{"compound": "Ir3NiCa2", "space_group": "R-3m", "method": "r²SCAN", "mean atomic volume [A^3/atom]": 17}
{"compound": "CuCSO3F3", "space_group": "R-3", "method": "r²SCAN+rVV10", "mean atomic volume [A^3/atom]": 12}
{"compound": "BaZnO2 (barium zincate)", "space_group": "P3121", "method": "r²SCAN+rVV10", "crystal density [g/cm^3]": 5.88, "signed distance to the hull of all other phases (positive above) [meV per atom]": 7, "E_coh [eV/atom]": 4.71}
{"compound": "Ga5Ti2", "space_group": "Cmcm", "method": "r²SCAN", "net magnetic moment μ [μB per atom]": 0.0}
{"compound": "HgNa2Te2", "space_group": "Ibam", "method": "optB86b-vdW", "theoretical band-gap energy [eV]": 0.6}
{"compound": "Ni6TaZr", "space_group": "P-6m2", "method": "r²SCAN", "ΔE_f [eV/atom]": -0.4}
{"compound": "Nd2O4", "space_group": "C2/m", "method": "r²SCAN", "electronic part of the relative permittivity at the r²SCAN level": 4.05}
{"compound": "La12Ag3CuGe4S28", "space_group": "P3", "method": "r²SCANh", "ΔE_f [eV/atom]": -1.8}